Simulation summary

DFT-PBEsol predicts that PdPtAs4 (space group P-1) (1 + 1 superlattice) has a transverse speed of sound in a polycrystal of 2.366 km/s and an elastic Debye temperature of 292.1 K.

DFT-PBE predicts that BiCd<sub>2</sub>Ba<sub>2</sub>AsF<sub>2</sub> (space group P4mm, No. 99) (SL with (m, n) = (1, 1)) has a transverse speed of sound in a polycrystal of 1.736 km/s and an elastic Debye temperature of 194.8 K.

PET-OMat-S (machine-learned potential) gives Ga<sub>2</sub>Al<sub>2</sub>P<sub>2</sub>AsSb (space group C2, No. 5) (SL with (m, n) = (1, 1)) a transverse speed of sound in a polycrystal of 3.152 km/s and an elastic Debye temperature of 363.1 K.

DFT-PBEsol predicts that FeSeS (space group P2/m, No. 10) (SL with (m, n) = (1, 1)) has a transverse speed of sound in a polycrystal of 4.218 km/s and an elastic Debye temperature of 567.7 K.

DFT-PBEsol predicts that FeMnC<sub>2</sub>O<sub>6</sub> (space group R-3, No. 148) (SL with (m, n) = (1, 1)) (remark: not the ground state) has a transverse speed of sound in a polycrystal of 2.673 km/s and an elastic Debye temperature of 420.9 K.

SevenNet-l3i5 (machine-learned potential) gives In<sub>3</sub>PAs<sub>2</sub> (space group Imm2, No. 44) a transverse speed of sound in a polycrystal of 2.207 km/s and an elastic Debye temperature of 239.7 K.

DFT-PBEsol predicts that GaInPAs (space group Pmm2, No. 25) (SL with (m, n) = (3, 3)) has a transverse speed of sound in a polycrystal of 2.689 km/s and an elastic Debye temperature of 309.1 K.

DFT-PBEsol gives BiSnNi<sub>2</sub> (space group P-6m2, No. 187) (SL with (m, n) = (1, 1)) a transverse speed of sound in a polycrystal of 2.216 km/s and an elastic Debye temperature of 283.0 K.

MACE-MPA-0 (machine-learned potential) predicts that Al3Ga3P4As2 (space group Cm) (1 + 1 superlattice) has a transverse speed of sound in a polycrystal of 3.345 km/s and an elastic Debye temperature of 397.9 K.